DFT results

Within hybrid DFT (HSE06), Sr3Bi2 (space group R-3c) is found to have a calculated band gap of 1.10 eV.
Within DFT (PBEsol), magnesium iron boride (MgFe<sub>2</sub>B<sub>2</sub>) (space group I4/mmm) (remark: not the ground state) is found to have a calculated band gap of 0.00 eV.
Ag<sub>2</sub>HgPbS<sub>2</sub>Te<sub>2</sub> (space group C2) (-2% axial strain in the [010] direction) was studied in hybrid DFT (HSE06) (remark: doubtful), where its calculated band gap equals 0.25 eV.
Sc<sub>2</sub>Cu<sub>2</sub>Al<sub>2</sub>InSn (space group Cmmm) ((100) biaxial strain, ε<sub>∥</sub> = +2.25%, ε<sub>⊥</sub> = 0) was studied in r²SCAN+SOC, where its calculated band gap equals 0.00 eV.
thallium barium cadmium selenide (Tl<sub>2</sub>BaCd<sub>2</sub>Se<sub>4</sub>) (space group C2/m) was studied in B3LYP, where its calculated band gap equals 2.40 eV.
Within hybrid DFT (HSE06), titanium gallium carbide (Ti<sub>3</sub>GaC) (space group Pm-3m) (-3% (001) biaxial strain) is found to have a calculated band gap of 0.00 eV.
intermetallic Ti<sub>4</sub>CoCu<sub>8</sub>Al<sub>3</sub> (space group P4/mmm) was studied in PBEsol+SOC, where its calculated band gap equals 0.00 eV.
Within SOGGA11, NbO2 (space group Pa-3) is found to have a calculated band gap of 0.00 eV. When NbO2 (I41/a) is measured, the band gap is 0.88 eV.
Within rev-vdW-DF2, CuC<sub>2</sub>N<sub>3</sub> (copper(I) dicyanamide) (space group Cmcm) is found to have a calculated band gap of 2.13 eV.
Li<sub>4</sub>FeN<sub>2</sub> (lithium nitridoferrate(II)) (space group Immm) was studied in DFT (PBEsol) (remark: doubtful: this method may have relaxed the cell to another structure than the given one), where its calculated band gap equals 0.00 eV.
chromium manganese arsenide (CrMnAs<sub>2</sub>) (space group Pmn2<sub>1</sub>) ((100) biaxial strain, ε<sub>∥</sub> = +1%, ε<sub>⊥</sub> = 0) was studied in DFT (r2SCAN), where its calculated band gap equals 0.00 eV.
Within hybrid DFT (HSE06), Mg4SnSe5 (space group R-3m) (+3.38% shear strain between [0001] and [11-20]) is found to have a calculated band gap of 1.34 eV.
GeH<sub>3</sub>F<sub>2</sub>NOS (space group P-1) (under 0.5 GPa) was studied in r²SCAN+D3(BJ), where its calculated band gap equals 5.85 eV.
Within HSE06+D3(BJ), ordered Ta<sub>0.5</sub>Nb<sub>0.5</sub>S<sub>2</sub> (space group P-3m1) (+1% (0001) biaxial strain) is found to have a calculated band gap of 0.00 eV.
Bi2SbTe3 (space group P-3m1) was studied in BEEF-vdW, where its calculated band gap equals 0.00 eV.
Cd<sub>2</sub>Mn<sub>2</sub>SeTe<sub>3</sub> (space group P3m1) was studied in PBEsol+DMFT, where its calculated band gap equals 1.50 eV.